Computed values

diamond cubic Si (Fd-3m), B on Si's site next to In on Si's site, charge -1, spin 1/2, about C3v symmetry
functional: DD-PBE0 on HSE06 geometries
total boron spin population: 0.26 electrons
total indium spin population: 0.10 electrons
total silicon spin population: 0.65 electrons

the product complex of the gas-phase reaction Si(CH3)3(OCH3) + Si(OH)3(Si(OH)3) → Si(CH3)3(Si(OH)3) + Si(OH)3(OCH3), singlet; second reactant: a molecular model of an oxygen vacancy, which is an Si-Si bond; surface modeled: silica
functional: ωB97X-D3(BJ)
molar entropy at 298 K and 1 bar referenced to the isolated reactants: -183.4 J/(mol K)
sum of Hirshfeld atomic charges Σq over the fragment from reactant 1: -0.03 e

amorphous ternary oxide containing indium and gallium in a mole ratio of 1 to 5, O atom (neighbours Ga at 1.89 Å (which has 5 O), Ga at 2.04 Å (6 O), Ga at 2.08 Å (5 O), In at 2.09 Å (5 O); 2.72 Å from the defect) at an O vacancy (charge +1; the missing O was bonded to 2 In and 2 Ga; nearest metals Ga at 2.1 Å, In at 2.2 Å, In at 2.2 Å, Ga at 2.6 Å and Ga at 3.1 Å)
functional: LAK on r2SCAN geometries
remark: not checked against measurements; a learned potential made the glass; this form is never the stable one in HSE06
¹⁷O isotropic hyperfine coupling constant: -57.7 MHz
smallest-magnitude principal component of the oxygen-17 hyperfine interaction: -47.2 MHz
principal ¹⁷O hyperfine coupling constant of intermediate magnitude: -47.4 MHz
largest-magnitude principal value of the ¹⁷O hyperfine tensor: -78.5 MHz

wurtzite aluminum nitride (P6₃mc), Al-site Ti (Ti_Al), charge +1, no free-carrier scattering, 1e20 defects/cm³
functional: PBEsol (partly with r2SCAN force constants) + T-matrix and Boltzmann transport
remark: the same calculation in r2SCAN missed its lab check on dopants that give free carriers
average mass-only phonon-defect scattering rate at 2 THz: 0.087 ns⁻¹
average mass-only phonon-defect scattering rate at 3 THz: 0.52 ns⁻¹
average mass-only phonon-defect scattering rate at 4 THz: 2.1 ns⁻¹
average mass-only phonon-defect scattering rate at 6 THz: 30 ns⁻¹
average mass-only phonon-defect scattering rate at 8 THz: 35 ns⁻¹
average mass-only phonon-defect scattering rate at 12 THz: 28 ns⁻¹

diamond (carbon), Na substitutional (Na_C), charge +1, 2 unpaired electrons, no free-carrier scattering, 1e20 defects/cm³
functional: HSE06 (partly with r2SCAN force constants) + T-matrix and Boltzmann transport
remark: the same calculation in r2SCAN missed its lab check on dopants that give free carriers; leaves out scattering by the defect's spin or reorientation; rough, as its spin state depends on the k-points
lattice thermal conductivity κL at 200 K: 995 W/(m·K)
lattice thermal conductivity κL at 400 K: 525 W/(m·K)
lattice thermal conductivity κL at 600 K: 445 W/(m·K)

InGaZnO₄ in a low-density amorphous state at 5.53 g/cm³, In atom (bonded to 5 O; to 6 O without the defect; 3.84 Å from the defect) at interstitial H (charge -1; as H on metal; nearest metals Ga at 1.5 Å, Ga at 2.5 Å, Zn at 2.8 Å, Ga at 3.3 Å and Ga at 3.4 Å)
functional: HSE06 on r2SCAN geometries
remark: such values missed their lab check, which had only other elements; a learned potential made the glass; usually not the lowest form at this charge; includes a lasting rearrangement of the glass
¹¹⁵In NQCC (C_Q): 307 MHz

the gas-phase reaction Sc(OH)3 → Sc(OH)2 + OH
functional: a collision-limit estimate on PBE0-D3(BJ)
remark: not checked against measurements
maximum possible log10 k∞ at 200 °C, k∞ in s⁻¹: -39.0
maximum possible log10 k∞ at 300 °C, k∞ in s⁻¹: -29.2
maximum possible log10 k∞ at 400 °C, k∞ in s⁻¹: -22.3

N_O in amorphous Ga-Zn oxide (Ga:Zn = 1:5), at an O site originally bonded to Ga at 1.82 Å, Ga at 1.84 Å, Zn at 1.98 Å
functional: DD-PBE0
remark: a learned potential made the glass; not checked against measurements, and a related check on crystals missed; a single hole may be bound too weakly; one site in one model
effective correlation energy U: 1.19 eV

an O vacancy in amorphous In-Zn oxide (In:Zn = 1:3)
functional: HISS
remark: a learned potential made the glass; not checked against measurements; some of its traps are shallow in r2SCAN, and may ionise in a larger cell
sample-to-sample standard deviation of the +2/0 charge-state transition level, between the ground-state sites of each charge: 0.21 eV

second transition state in the aqueous cleavage of the Si-C bond of SiF3-CH3 (a cluster model of a low-k organosilicate) by F⁻, 2 further explicit waters, etchant at 1 mol/L, associative path; at this point: Si-O forms, Si-C breaks and H transfer
functional: ωB97M-V/SMD//B3LYP-D4
Si-C Wiberg bond order (bond to the leaving group): 0.39
q_IAO(central Si): 1.98 e
IAO partial charge of the leaving carbon atom: -0.92 e
forming-bond Si–O Wiberg index: 0.38

α-molybdenum monoboride
functional: rev-vdW-DF2
remark: not checked against measurements
harmonic formation enthalpy at 298 K: -0.517 eV/atom

rutile TiO₂ with 1 Ti replaced by Al and 1 by Ta in a supercell of 8 formula units, lowest arrangement found, (101) film clamped to the lattice of IrO2, space group P1, the ideal rutile cell's axes, single domain at 0 K and fixed strain
functional: DFT-PBEsol
remark: the same calculation in r2SCAN+rVV10 missed its lab check; for one orientation of the dopants; undoped rutile TiO2 comes out much too soft
min. principal dielectric constant (static): 85.4
intermediate principal static relative permittivity: 96.6
maximum static dielectric eigenvalue ε_max: 164

gaseous N2, 10 Pa in 100 Pa of N2
functional: unimolecular rate theory on ωB97M(2)//PBE0-D3(BJ)
remark: the same calculation in ωB97M-V missed its lab check on main-group rates
log10(k_max / s⁻¹) for total one-step unimolecular decomposition at 100 °C, with k_max an upper bound: -123.5
log10(k_max / s⁻¹) for total one-step unimolecular decomposition at 200 °C, with k_max an upper bound: -96.0
log10(k_max / s⁻¹) for total one-step unimolecular decomposition at 300 °C, with k_max an upper bound: -78.2
log10(k_max / s⁻¹) for total one-step unimolecular decomposition at 400 °C, with k_max an upper bound: -65.6

O at the coincidence interface of Cu(111) with Ta-terminated trigonal Ta2N(0001), one solute atom per 0.72 nm², matched at 13:9 surface cells, rotated by 13.9°, Ta2N strained by -1.2% and -1.2%
functional: DFT-PBEsol
remark: not checked against measurements; an idealized interface, with no sites tried inside the Ta2N
segregation energy at the most stable site, relative to an interstitial site in bulk Cu (negative = favorable segregation): -2.49 eV

the gas-phase dissociation Se(OEt)2 → Se(OEt) + OEt
functional: B2GP-PLYP-D3(BJ)//ωB97X-D3(BJ)
remark: not checked against measurements; a structure keeps a stray imaginary mode
dissociation energy at 0 K: 2.40 eV

gas-phase ion-pair formation e⁻ + tBuSH → StBu⁺ (rearranged) + H⁻ + e⁻, parent molecule: tert-butanethiol
functional: B2GP-PLYP-D3(BJ)//ωB97X-D3(BJ)
remark: not checked against measurements
0 K thermochemical limit for the reaction: 9.46 eV

amorphous In-Ga-Zn oxide (In:Ga:Zn = 3:2:1), Ga atom (bonded to 4 O at 1.83 to 1.96 Å), defect-free, quenched sample 1
functional: r2SCAN with semicore states
remark: such values missed their lab check; a learned potential made the glass
⁷¹Ga quadrupole coupling constant (C_Q): -26.7 MHz

amorphous ternary oxide containing indium and zinc in a mole ratio of 1 to 1, In atom (neighbours O at 2.05, 2.07, 2.09 and 2.13 Å; nearest metal In at 3.11 Å; 2.18 Å from the defect) at an O vacancy (charge +1; the missing O was bonded to 3 In; nearest metals In at 2.2 Å, In at 2.2 Å, In at 2.4 Å, Zn at 3.2 Å and Zn at 3.4 Å)
functional: LAK on r2SCAN geometries
remark: a learned potential made the glass; it may ionize in a larger cell; this form is never the stable one in HSE06
s-projected atomic spin population (PAW sphere): 0.040 electrons
p contribution to the atom's net spin in its projector augmented-wave (PAW) sphere: 0.033 electrons
local d spin magnetization in the PAW sphere: 0.011 electrons

interstitial O₂ in a-InGaZnO with In:Ga:Zn = 4:2:3, at a site beside a void where it rests at charge 0 as a triplet O2 molecule, with O bonded to no metal, and O bonded to no metal
functional: DFT-r2SCAN
remark: a learned potential made the glass; not checked against measurements, and a related check on crystals missed; one site in one model
effective correlation energy U: 0.45 eV

YB6 (Pm-3m), r2SCAN structure
functional: r2SCAN + Boltzmann transport with a constant relaxation time
remark: this method missed its lab check on Hall coefficients for a constant mean free path
ordinary Hall effect (OHE) coefficient at 295 K (weak field, negative for electrons): -3.80 ×10⁻¹⁰ m³/C

IrAl (Pm-3m), free-standing 2.96 nm thick (110) film, 14 atomic layers, 300 K, current along [001]
functional: RPBE on rescaled r2SCAN geometries
remark: not checked against measurements
ballistic-limit G/W (chemical potential shift Δμ = -0.2 eV): 17.8 G₀/nm
ballistic-limit G/W (chemical potential shift Δμ = -0.1 eV): 16.6 G₀/nm
ballistic-limit G/W (chemical potential shift Δμ = +0.1 eV): 16.0 G₀/nm
ballistic-limit G/W (chemical potential shift Δμ = +0.2 eV): 18.0 G₀/nm

bare Ru(0001), surface Ru atom (bonded to 9 Ru, and to C of the adsorbate; 0.1 Å above the adsorbate-free surface's top heavy atom; one of 2 alike) beside intact adsorbed CF2, coverage 0.99 per nm²
functional: r2SCAN on r2SCAN+rVV10 geometries
Bader charge on Ru in the ground state: 0.08 e
net Bader charge of the core-ionized ruthenium atom, core-hole charge included: -0.23 e

amorphous Al2O3 on amorphous InGa3Zn2O8, model's 10 O atoms bonded to four Al in the amorphous Al2O3 in a stack
functional: PBEsol on HSE06 geometries
remark: atoms' shifts narrowly missed their lab check; one small model of the interface; includes this model's interface dipole
mean initial-state O 1s BE shift vs. the mean line inside the a-InGa₃Zn₂O₈: -0.45 eV
minimum initial-state O 1s core-level shift relative to the mean line inside the amorphous InGa₃Zn₂O₈: -1.02 eV
upper end of the range of initial-state O 1s binding-energy shifts from the average line inside the a-InGa₃Zn₂O₈: 0.26 eV

wurtzite ZnO, (0001) film at -2% biaxial strain
functional: DFT-r2SCAN
remark: the same calculation in r2SCAN+rVV10 missed its lab check
high-frequency relative permittivity ε∞ perpendicular to c: 4.31
extraordinary component of the high-frequency dielectric tensor, E ∥ c: 4.49

Ca and Hf co-doped wurtzite AlN (8.33% and 8.33% of cation sites, respectively), stress-free, one quasi-random Al40Ca4Hf4N48 cell
functional: r2SCAN+rVV10
remark: this method missed its lab check
thickness-extensional coupling factor squared, k_t²: 9.6 %

surface reaction SiFI₃* → SiI₃* + F* on the Si-terminated PtSi(011) surface (axes b < a < c)
functional: rev-vdW-DF2
remark: this method missed its lab check; the path may rise further; only an estimate, as no saddle converged; further bonds break past the saddle
transition-state level on the energy profile, with the gas-phase reactant as zero: -0.51 eV

O* + NH* → OH* + N* on IrSi(011) (Si termination, cell axes b < a < c)
functional: RPBE//rev-vdW-DF2
activation energy relative to the separately adsorbed reactants: 0.13 eV

D022-TiGa₃ (I4/mmm), r2SCAN structure
functional: r2SCAN + Boltzmann transport with a constant mean free path
remark: this method missed its lab check
apparent carrier concentration from the magnitude of the mean Hall coefficient at 295 K: 2.82 ×10²² cm⁻³
μ_Hall/ℓ (T = 295 K, MFP ℓ in nm): 1.55 cm²/Vs

gas-phase ion-pair formation e⁻ + MoCl(PMe3) → MoCl⁻ + PMe3⁺ + e⁻
functional: ωB97M-V//ωB97X-D3(BJ)
remark: not checked against measurements; a ground state's spin is unsure
0 K thermochemical limit for the reaction: 8.26 eV

gas-phase reaction AlHF2 → AlF + HF
functional: ωB97M(2)//PBE0-D3(BJ)
remark: the same calculation in ωB97M-V missed its lab check
ΔH_298K of reaction: 224.0 kJ/mol

tetragonal rutile stannic oxide, Sn-site Pt (Pt_Sn), neutral, 1e20 defects/cm³
functional: HSE06 (partly with r2SCAN force constants) + T-matrix and Boltzmann transport
remark: the same calculation in r2SCAN missed its lab check
mode-averaged phonon-defect scattering rate at 1.5 THz with only the interatomic force constants (IFCs) perturbed: 0.25 ns⁻¹
mode-averaged phonon-defect scattering rate at 2 THz with only the interatomic force constants (IFCs) perturbed: 0.87 ns⁻¹
mode-averaged phonon-defect scattering rate at 3 THz with only the interatomic force constants (IFCs) perturbed: 9.6 ns⁻¹
mode-averaged phonon-defect scattering rate at 4 THz with only the interatomic force constants (IFCs) perturbed: 30 ns⁻¹
mode-averaged phonon-defect scattering rate at 6 THz with only the interatomic force constants (IFCs) perturbed: 34 ns⁻¹
mode-averaged phonon-defect scattering rate at 8 THz with only the interatomic force constants (IFCs) perturbed: 59 ns⁻¹

fragmentation of a free Zn(NCO) molecule into Zn⁺ + NCO⁻ by inelastic electron scattering
functional: PBE0-D3(BJ)//ωB97X-D3(BJ)
remark: not checked against measurements
0 K thermochemical limit for the reaction: 7.88 eV